Computed values

According to HSE06 ΔSCF on r²SCAN+rVV10 geometries, a C atom (in C2H6OSSb; bonded to 3 H and C) of the adsorbed product of the step O-Sb(OEt)2* + H2S → O-Sb(OEt)(SH)* + EtOH (earlier: Sb(OEt)3 binds at O-H and loses OEt as EtOH) on low-cristobalite SiO2 (101) facet terminated by single silanols at 4.9/nm² (coverage 0.61 per nm²) (remark: its lab check passed, but had no case like this; the product may have lower forms; less sure, as electrons probably drifted into a level that the hole pulls down) has a C 1s core-level binding energy (CLBE, from the surface's pre-adsorption vacuum level, aligned to one measured peak) of 290.30 eV.
At the PBEsol ΔSCF on r²SCAN+rVV10 geometries level, a C atom (bonded to O and Co, and to Rh of the surface; one of 4 alike) of intact adsorbed dicobalt hexacarbonyl tert-butylacetylene on bare Rh(111) (coverage 1.01 per nm²) (remark: its lab check passed, but had no case like this; partly dissociated, with a bond stretched by over 18%; at best metastable, as a reacted form is lower) shows a C 1s core-level binding energy (CLBE, Fermi-level reference, aligned to one measured peak) of 285.56 eV.
At the HSE06 ΔSCF on r²SCAN+rVV10 geometries level, a C atom (bonded to 2 H, C and Zn, and to Hf of the surface) of intact adsorbed ZnEt2 on HfO2(001) (monoclinic, fluorinated, bridging F: 7.6 nm⁻²) (coverage 0.95 per nm²) (remark: its lab check passed, but had no case like this; one of several forms of this termination; the surface is metastable, as it has a lower form) shows a C 1s core-level binding energy (CLBE, from the surface's pre-adsorption vacuum level, aligned to one measured peak) of 289.35 eV.
At the HSE06 ΔSCF on r²SCAN+rVV10 geometries level, a C atom (in a molecule with no bond to the surface; bonded to H, 2 C and Ru; one of 5 alike) of intact adsorbed (2,4-dimethylpentadienyl)(ethylcyclopentadienyl)ruthenium on a-Al2O3 functionalized with OH at 7.2 groups/nm² (coverage 0.90 per nm²) (remark: its lab check passed, but had no case like this; one small patch, and a learned potential made the glass; the surface is metastable, as it has a lower form) shows a C 1s core-level binding energy (CLBE, from the surface's pre-adsorption vacuum level, aligned to one measured peak) of 289.75 eV.
According to PBEsol ΔSCF on r²SCAN+rVV10 geometries, a C atom (in CH3; bonded to 3 H, and to 3 Co of the surface) of the adsorbed product of the step InMe3 → InMe2* + Me* on bare Co(0001) (coverage 1.19 per nm²) (remark: its lab check passed, but had no case like this; the product may have lower forms) has a C 1s core-level binding energy (CLBE, Fermi-level reference, aligned to one measured peak) of 283.91 eV.
According to PBEsol ΔSCF on r²SCAN+rVV10 geometries, a C atom (in C3H9Si; bonded to 3 H and Si; one of 3 alike) of the adsorbed product of the step SiHMe3 → SiMe3* + H* on bare Al(111) (coverage 0.91 per nm²) (remark: its lab check passed, but had no case like this; the product may have lower forms) has a C 1s core-level binding energy (CLBE, Fermi-level reference, aligned to one measured peak) of 284.03 eV.
According to RPBE ΔSCF on r²SCAN+rVV10 geometries, a C atom (bonded to H and 2 C, and to Ta of the surface; C-C 1.36 to 1.47 Å, C-surface Ta 2.85 Å; one of 2 alike) of intact adsorbed MgCp2 on TaN(100) (cubic, clean, distorted) (coverage 0.65 per nm²) (remark: its lab check passed, but had no case like this; the thin slab distorts; the surface is metastable, as it has a lower form; partly dissociated, with a bond stretched by over 18%; the slab is probably too thin, so it may be 0.4 eV off) has a C 1s core-level binding energy (CLBE, Fermi-level reference, aligned to one measured peak) of 284.50 eV.
According to PBEsol ΔSCF on r²SCAN+rVV10 geometries, a C atom (in C5H4N; bonded to N and C, and to O of the surface) of reacted pyridine (split into C5H4N (on O and Pt) and H (on Pt)) on Pt(111) with one fcc-bound O atom per four top-layer Pt atoms (2×2 periodicity) (coverage 0.94 per nm²) (remark: its lab check passed, but had no case like this; other products may be lower) has a C 1s core-level binding energy (CLBE, Fermi-level reference, aligned to one measured peak) of 286.31 eV.
According to PBEsol ΔSCF on r²SCAN+rVV10 geometries, a C atom (bonded to H, N and C; one of 2 alike) of intact adsorbed pyrrole on bare anatase TiO2(101) (coverage 0.86 per nm²) has a C 1s core-level binding energy (CLBE, from the surface's pre-adsorption vacuum level, aligned to one measured peak) of 290.39 eV.
At the PBEsol ΔSCF on r²SCAN+rVV10 geometries level, a C atom (in C6H7; bonded to H and 2 C, and to Ni of the surface; one of 3 alike) of reacted Pt(MeCp)Me3 (split into C2H6Pt (on Ni and Si), C6H7 (on Ni and Si) and CH3 (on Si)) on pristine NiSi(010) in the Pnma setting with b as the smallest lattice parameter (coverage 0.89 per nm²) (remark: its lab check passed, but had no case like this; the thin slab distorts; the surface is metastable, as it has a lower form; other products may be lower) shows a C 1s core-level binding energy (CLBE, Fermi-level reference, aligned to one measured peak) of 284.39 eV.
According to PBEsol ΔSCF on r²SCAN+rVV10 geometries, a C atom (bonded to 3 H and Si, and to Ta of the surface) of intact adsorbed SiMe3(NHSiMe3) on clean Ta(110) (coverage 0.81 per nm²) (remark: its lab check passed, but had no case like this) has a C 1s core-level binding energy (CLBE, Fermi-level reference, aligned to one measured peak) of 284.08 eV.
According to PBEsol ΔSCF on r²SCAN+rVV10 geometries, a C atom (bonded to H, N and C, and to C of the surface; one of 2 alike) of intact adsorbed pyridine on 4H-SiC slab with a bare (11-20) face (coverage 0.93 per nm²) has a C 1s core-level binding energy (CLBE, from the surface's pre-adsorption vacuum level, aligned to one measured peak) of 291.04 eV and an EB(C 1s) − EB(substrate C 1s) of 2.94 eV.